DFT results

| Formula | Symmetry | Method | Result |
|---|---|---|---|
| NiCu5Au6 | Immm | r2SCAN | ratio of absorption cross-section to particle volume for a small sphere suspended in water at wavelengths of 400 to 700 nm 25 μm²/μm³; ratio of absorption cross-section to particle volume for a small sphere suspended in water at wavelengths of 700 to 1350 nm 3.1 μm²/μm³ |
| Ba3PtO5 | P4/mbm | r2SCAN | ρλ figure of merit along the worst transport axis 60.3 ×10⁻¹⁶ Ω m²; spin polarization of the current -100 % |
| KNiPuS3 | Cmcm | r2SCAN | calculated minimum direct energy gap 0.19 eV; calculated Eg (with SOC) 0.00 eV |
| Sr3Fe2CmO8 | Amm2 | r2SCAN+U | spacing between the uppermost valence band and the next one of like spin 0.31 eV |
| RbCdRuBr6 | C2 | r2SCAN+rVV10 | hole mass 2° off the c-axis 4.4 m0; mh* along b 11 m0; hole effective mass mh* at 2° from the (100) normal 14 m0 |
| Cs2PtSe2 | Immm | r2SCAN+rVV10 | effective mass of electrons 1.10 m0 |
| BaAg2OsBr8 | P-1 | r2SCAN+rVV10 | effective mass of electrons 8.80 m0 |
| ZrCoGe | Pnma | r2SCAN | germanium 4p occupation number per atom 3.2; Ge 4p-band center vs. EF (occupied states) -3.58 eV |